DFT results

In₄GdTe₅ in I4/m was studied in r²SCAN+rVV10, where its D_calc equals 6.67 g/cm³, its energy relative to competing phases equals 74 meV atom⁻¹, its cohesive energy (E_coh) equals 3.38 eV per atom and its density of states at the Fermi level equals 0.37 per eV per atom.
Experiment gives BPO4 (high-cristobalite type, I-4) a density of 2.76 g/cm³ (flotation). boron phosphate (BPO₄) in C222₁ was studied in r2SCAN meta-GGA, where its D_calc equals 2.86 g/cm³, its energy relative to competing phases equals 16 meV atom⁻¹ and its cohesive energy (E_coh) equals 5.95 eV per atom.
K2NiP2 in Cmcm was studied in DFT (PBE), where its D_calc equals 2.63 g/cm³, its energy relative to competing phases equals -33 meV atom⁻¹ and its cohesive energy (E_coh) equals 3.18 eV per atom.
Within r2SCAN meta-GGA, SnFeBa₂O₆ in Cm is found to have a D_calc of 6.43 g/cm³, an energy relative to competing phases of 25 meV atom⁻¹ and a cohesive energy (E_coh) of 5.24 eV per atom.
Experiment gives MnCaSi2O6 (johannsenite, C2/c) a density of 3.522 g/cm³ (from X-ray cell). MnCaSi₂O₆ in C2 was studied in r²SCAN+U, where its D_calc equals 3.42 g/cm³ and its energy relative to competing phases equals 34 meV atom⁻¹.
LiAsSe2 in Cc was studied in rev-vdW-DF2, where its D_calc equals 4.63 g/cm³ and its energy relative to competing phases equals -14 meV atom⁻¹.
Within r2SCAN meta-GGA, VMg₂H₆ in P4₂/mnm is found to have a D_calc of 2.05 g/cm³, an energy relative to competing phases of 31 meV atom⁻¹ and a cohesive energy (E_coh) of 2.70 eV per atom.
Within r²SCAN+rVV10, PdMgBr₆ in Pnn2 is found to have a D_calc of 4.72 g/cm³, an energy relative to competing phases of 31 meV atom⁻¹ and a cohesive energy (E_coh) of 2.69 eV per atom.